Computed values

Ti4BN2 (space group Cmcm) by r²SCAN+rVV10 → volume 10.9 Å³/atom
MgBeCl4 (space group Cmcm) by r²SCAN+rVV10 → density 2.38 g/cm³, energy above competing phases 49 meV/atom, cohesive energy 3.73 eV/atom